Calculated properties

With r²SCAN, we obtain for RbPd2As2 (rubidium palladium arsenide) [I4/mmm] a formation energy of -0.48 eV/atom.
With r²SCAN+U+rVV10, we obtain for Mn2GeO5 [Pmmn] a formation energy of -1.83 eV/atom.
Calculations on Lu4W3Mo3O24 (lutetium tungsten molybdenum oxide) [P1] with r²SCAN yield a formation energy of -2.77 eV/atom.
With r²SCAN+U, we obtain for CoSbF6 [R-3] a formation energy of -2.32 eV/atom.
With r²SCAN+U, we obtain for Rb2CrF4 (rubidium chromium fluoride) [Cmce] a formation energy of -2.90 eV/atom.
Calculations on Ti3IrC2 [P63/mmc] with r²SCAN yield a formation energy of -0.90 eV/atom.
With r²SCAN, we obtain for CuO (copper oxide) [I41/acd] a formation energy of -0.70 eV/atom. In experiments on CuO (tenorite, C2/c), the formation enthalpy is -157.3 kJ/mol (298 K).
Calculations on ZrV2N2 [P-421m] with PBE yield a formation energy of -1.18 eV/atom.
Calculations on TaNbO3F4 [P21] with r²SCAN+rVV10 yield a formation energy of -3.20 eV/atom.
Calculations on intermetallic CsNaAu [P-3m1] with r²SCAN+rVV10 yield a formation energy of -0.15 eV/atom.
With r²SCAN, we obtain for Cs2KScF6 [Fm-3m] a formation energy of -3.61 eV/atom.
Calculations on AgCuF6 (silver copper fluoride) [R-3] with r²SCAN+rVV10 yield a formation energy of -1.40 eV/atom.
Calculations on CuMoCl4 (copper molybdenum chloride) [P-1] with r²SCAN+rVV10 yield a formation energy of -1.00 eV/atom.
With r²SCAN, we obtain for Li6UO6 (lithium uranium oxide) [R-3m] a formation energy of -2.57 eV/atom.
Calculations on V2FeH6 (vanadium iron hydride) [Fm-3m] with r²SCAN yield a formation energy of -0.07 eV/atom.
With r²SCAN, we obtain for GdCo4B4 (gadolinium cobalt boride) [P42/n] a formation energy of -0.42 eV/atom.
Calculations on Cu2AlS2Cl [I-4m2] with r²SCAN+rVV10 yield a formation energy of -0.84 eV/atom.
With PBE, we obtain for Sc2Ni3B6 (scandium nickel boride) [Cmmm] a formation energy of -0.58 eV/atom.
With PBE, we obtain for tetragonal CsPb2Br5 [I4/mcm] a formation energy of -1.18 eV/atom.
With r²SCAN+U, we obtain for Ni5O6 (nickel oxide) [C2/m] a formation energy of -0.97 eV/atom.
Calculations on LiAuF6 [R-3] with r²SCAN yield a formation energy of -1.64 eV/atom.
Calculations on Pb2CoWO6 [R3] with PBE yield a formation energy of -1.44 eV/atom.
With r²SCAN+U+rVV10, we obtain for brannerite-type MnV2O6 a formation energy of -2.32 eV/atom. In the lab, MnV2O6 (C2/m) shows a formation enthalpy of -2.303 eV/atom (298 K, calorimetry).
With r²SCAN, we obtain for intermetallic LiLaAgZn [F-43m] a formation energy of -0.18 eV/atom.
With r²SCAN, we obtain for intermetallic ScMnCoRu [F-43m] a formation energy of -0.23 eV/atom.
With r²SCAN, we obtain for RbTaN2 (rubidium tantalum nitride) [R-3m] a formation energy of -0.91 eV/atom.
With r²SCAN0, we obtain for LaLuCl6 (lanthanum lutetium chloride) [P312] a formation energy of -2.69 eV/atom.
With r²SCAN, we obtain for Li4Zn2Si3 (lithium zinc silicide) [I-4] a formation energy of -0.24 eV/atom.
Calculations on CsPt2O6 (cesium platinum oxide) [Fd-3m] with r²SCAN yield a formation energy of -0.69 eV/atom.
With PBE, we obtain for TbPtSi (terbium platinum silicide) [Pnma] a formation energy of -1.18 eV/atom.
Calculations on Na3SbS4 [I-43m] with r²SCAN+rVV10 yield a formation energy of -0.94 eV/atom.
Calculations on CaRuB2 (calcium ruthenium boride) [Pnma] with r²SCAN yield a formation energy of -0.34 eV/atom.